{"formula": "AlYN₂", "sg": "#46", "xc": "PET-OMAD-S (machine-learned potential)", "arithmetic mean of the Voigt and Reuss shear moduli [GPa]": 31.47, "aggregate Young's modulus Y (VRH) [GPa]": 87.77, "frequency of the highest optical mode at Γ in the computed cell [cm⁻¹]": 671.3, "energy relative to the R3m ordering [meV/atom]": -27.16, "polycrystalline Poisson's ratio ν (Hill average)": 0.394, "longitudinal wave velocity of the polycrystalline aggregate [km s⁻¹]": 6.509}
{"formula": "AlGaP₂", "sg": "#160", "case": "cell parameters taken from GaAlAs₂", "xc": "DFT-PBE", "arithmetic mean of the Voigt and Reuss shear moduli [GPa]": 42.92, "aggregate Young's modulus Y (VRH) [GPa]": 96.83, "c11 [GPa]": 105.5, "c12 [GPa]": 15.27, "c13 [GPa]": 9.50}
{"formula": "LaSi₂TaO₈", "sg": "#119", "xc": "DFT-r2SCAN", "arithmetic mean of the Voigt and Reuss shear moduli [GPa]": 73.13, "aggregate Young's modulus Y (VRH) [GPa]": 195.3, "c11 [GPa]": 362.4, "c12 [GPa]": 52.07, "c13 [GPa]": 131.4}
{"formula": "WMo", "sg": "Cmmm", "xc": "MACE-MPA-0 (machine-learned potential)", "arithmetic mean of the Voigt and Reuss shear moduli [GPa]": 132.5, "aggregate Young's modulus Y (VRH) [GPa]": 351.8, "ΔE relative to Cmme [meV/atom]": 5.61, "polycrystalline Poisson's ratio ν (Hill average)": 0.327, "longitudinal wave velocity of the polycrystalline aggregate [km s⁻¹]": 5.933, "S-wave velocity of the polycrystalline material [km s⁻¹]": 3.007}
{"formula": "Ta3SbO10", "sg": "Pm", "xc": "PET-OMAD-S+D3(BJ) (machine-learned potential)", "arithmetic mean of the Voigt and Reuss shear moduli [GPa]": 64.47, "aggregate Young's modulus Y (VRH) [GPa]": 174.9, "polycrystalline Poisson's ratio ν (Hill average)": 0.357, "longitudinal wave velocity of the polycrystalline aggregate [km s⁻¹]": 6.360, "S-wave velocity of the polycrystalline material [km s⁻¹]": 3.002, "ΘD (elastic) [K]": 420.6}
{"formula": "cubic perovskite TiPbO₃", "case": "initial space group: Pm-3m", "measured": "TiPbO3 (P4mm): Young's modulus = 81 GPa (298 K); TiPbO3 (perovskite, P4mm): Poisson's ratio = 0.2 (ceramic, approximate)", "xc": "DFT (LDA)", "arithmetic mean of the Voigt and Reuss shear moduli [GPa]": 105.9, "aggregate Young's modulus Y (VRH) [GPa]": 271.5, "polycrystalline Poisson's ratio ν (Hill average)": 0.282, "longitudinal wave velocity of the polycrystalline aggregate [km s⁻¹]": 6.367, "S-wave velocity of the polycrystalline material [km s⁻¹]": 3.511}
{"formula": "In₃PAs₂", "sg": "#119", "xc": "DFT-PBE", "arithmetic mean of the Voigt and Reuss shear moduli [GPa]": 27.27, "aggregate Young's modulus Y (VRH) [GPa]": 69.82, "c11 [GPa]": 94.93, "c12 [GPa]": 23.23, "c13 [GPa]": 40.90, "c33 [GPa]": 76.85}
{"formula": "Zn₂NCl", "sg": "#156", "xc": "PET-MAD-S 1.6+D3(BJ) (machine-learned potential)", "arithmetic mean of the Voigt and Reuss shear moduli [GPa]": 32.50, "aggregate Young's modulus Y (VRH) [GPa]": 82.33, "c11 [GPa]": 159.1, "c12 [GPa]": 67.64, "c13 [GPa]": 14.80, "c33 [GPa]": 75.28}
{"formula": "Sr₂BaO₃", "sg": "#164", "xc": "rigid-ion Morse (force field)", "arithmetic mean of the Voigt and Reuss shear moduli [GPa]": 36.64, "aggregate Young's modulus Y (VRH) [GPa]": 93.37, "c11 [GPa]": 113.9, "c12 [GPa]": 39.00, "c13 [GPa]": 52.96, "c33 [GPa]": 102.5}
{"formula": "GaBP₂", "sg": "#24", "xc": "PET-OMat-S (machine-learned potential)", "arithmetic mean of the Voigt and Reuss shear moduli [GPa]": 79.20, "aggregate Young's modulus Y (VRH) [GPa]": 190.9, "frequency of the highest optical mode at Γ in the computed cell [cm⁻¹]": 665.3, "energy relative to the P4̄m2 ordering [meV/atom]": -40.95, "polycrystalline Poisson's ratio ν (Hill average)": 0.205, "hardness (Vickers, empirical estimate) [GPa]": 11.96}
{"formula": "Co₇Ir", "sg": "#69", "xc": "PET-OMat-S (machine-learned potential)", "arithmetic mean of the Voigt and Reuss shear moduli [GPa]": 94.07, "aggregate Young's modulus Y (VRH) [GPa]": 236.5, "polycrystalline Poisson's ratio ν (Hill average)": 0.257, "longitudinal wave velocity of the polycrystalline aggregate [km s⁻¹]": 5.113, "S-wave velocity of the polycrystalline material [km s⁻¹]": 2.925, "ΘD (elastic) [K]": 429.7}
{"formula": "VZrSiN", "sg": "#160", "xc": "MACE-MPA-0 (machine-learned potential)", "arithmetic mean of the Voigt and Reuss shear moduli [GPa]": 37.02, "aggregate Young's modulus Y (VRH) [GPa]": 101.0, "c11 [GPa]": 171.2, "c12 [GPa]": 88.61, "c13 [GPa]": 112.7, "c33 [GPa]": 149.9}